Computed values

According to r²SCAN, a (112̄0) slab of Fe₃Mn₃SiBP [P6̄] has a surface energy σ of 2.14 J m-2.

At the r2SCAN+D4 level, the (40-1) surface of NbTeCl [C2/m] shows a surface energy σ of 0.27 J m-2.

At the r²SCAN level, a (100) slab of CuRuTi₂ [P4/mmm] shows a surface energy σ of 2.16 J m-2.

According to r²SCAN, a (001) slab of Co₃FeMn₄ [Immm] has a surface energy σ of 2.16 J m-2.

According to r²SCAN, the (100) surface of Hf2N2Po [P21/c] has a surface energy σ of 0.49 J m-2.

According to r2SCAN+rVV10, a (101̄3) slab of Ca₃Sr₂As₃ [P6₃/mcm] has a surface energy σ of 0.70 J m-2.

At the GGA-PBEsol level, a (111) slab of AlOs₄TaTiSc [P4/mmm] shows a surface energy σ of 3.04 J m-2.

According to r²SCAN, a (111) slab of Pt₄ErSr [F4̄3m] has a surface energy σ of 1.32 J m-2.

At the GGA-PBEsol level, a (131) slab of AlIn₅Rh₃Te [Fmm2] shows a surface energy σ of 1.09 J m-2.

At the r²SCAN level, a (110) slab of Sn₄ZnPt₅Pd₄Sc₅ [Imm2] shows a surface energy σ of 1.32 J m-2.

According to r²SCAN, a (101) slab of ZrPbCa₂O₆ [P1̄] has a surface energy σ of 1.02 J m-2.

At the GGA-PBEsol level, a (170) slab of TaTiB₃ [Cmcm] shows a surface energy σ of 3.54 J m-2.

According to r²SCAN, the (210) surface of Co2Si [Pnma] has a surface energy σ of 2.13 J m-2.

According to r²SCAN, a (010) slab of Pd₂Rh₂Zr [Cmmm] has a surface energy σ of 1.46 J m-2.

According to r²SCAN, the (102) surface of SrPtGe2Si2O10 [P-421c] (remark: perhaps lowered by a distortion) has a surface energy σ of 1.43 J m-2.

At the r²SCAN level, a (001) slab of TlNi₁₄Nb₄Te₂ [I4/mmm] (no spin) shows a surface energy σ of 0.22 J m-2.